BiAlCdTe in R3m, no. 160 by r²SCAN+rVV10 => m* of holes parallel to the (001) plane 0.26 m₀, hole effective mass along [001] 1.3 m₀
CoCuP2O7 in P1, no. 1 by r²SCAN+U => hole effective mass m_h* at 9° to the [110] axis 3.9 m₀, hole effective mass m_h* at 20° to the [1−10] axis 10 m₀, hole mass 10° off the ab-plane normal 19 m₀
Cs2DyTmSe4 in P2/m by r²SCAN+rVV10 => effective mass of holes in the a direction 0.50 m₀, b-axis hole effective mass 0.50 m₀, m_h* (⊥ ab plane) 3.9 m₀
C6H16Cl6N4O4Re in P-1, no. 2 by r²SCAN+rVV10 => effective hole mass along a direction tilted 13° from the normal to the b–c plane 10 m₀, hole effective mass m_h* at 20° to the [011] axis 20 m₀, hole effective mass m_h* at 15° to the [01−1] axis 35 m₀
CoRbTeO6 in P312, no. 149 by r²SCAN+U => m* of holes parallel to the (001) plane 2.1 m₀, hole effective mass along [001] 15 m₀
Tl3Ge2Br2Cl5 in I4/mmm, no. 139 by r²SCAN+rVV10 => m* of holes parallel to the (001) plane 0.12 m₀
delta-erbium sesquisulfide by r2SCAN => hole effective mass m_h* at 11° to the [10−1] axis 0.79 m₀, b-axis hole effective mass 1.1 m₀, hole effective mass m_h* at 19° to the [101] axis 2.2 m₀
RbKMnF4 in I4mm by r²SCAN+U => m* of holes parallel to the (001) plane 27 m₀